Calculated properties

- Pb3GeO8 in R-3: GGA-PBEsol bulk modulus K 168 GPa
- half-Heusler HfPtPb: GGA-PBEsol min. optical phonon freq. at Γ (imag. as negative) 131.1 cm^-1, double refraction (ne − no) 0.000
- Co2SbAsTe2 in P2_1: HSE06 hybrid DFT ⟨d⟩ from the Te site to its 4 NNs 2.597 Å
- YMn2Pb2 in I4/mmm: r2SCAN+SOC (remark: not the ground state) total magnetic moment per atom 1.60 μB/atom
- BaTiTa2O8 in C2/m: HSE06 hybrid DFT ⟨d⟩ from the Ta site to its 4 NNs 1.845 Å
- Ba2VO4 in I4/mmm: MACE-MPA-0 (machine-learned potential) (remark: without LO-TO splitting) highest Γ-point phonon frequency 457 cm^-1
- W5Ti3 in Pm: HSE06 hybrid DFT DOS within ~0.2 eV of EF 0.676 states/eV per atom
- Be2CdHgSe4 in I-4: DD-r2SCANH calculated min. direct gap 2.498 eV
- CuMnAs in P4/nmm, (001) biaxial strain, ε = -3%: HSE06 hybrid DFT (remark: not the ground state; doubtful: it relaxed to a cell whose proportions differ from the given one's by over 8%) calculated bandgap energy 0.00 eV
- F in R-3m, under 2 GPa pressure: r2SCAN+D3(BJ) (remark: doubtful: two programs disagree under rVV10) calculated min. direct gap 3.166 eV
- AuSn in I4/mmm: WC DOS within ~0.2 eV of EF 0.448 states/eV per atom
- Mg5In in P-62m: LDA (VWN) DOS within ~0.2 eV of EF 0.449 states/eV per atom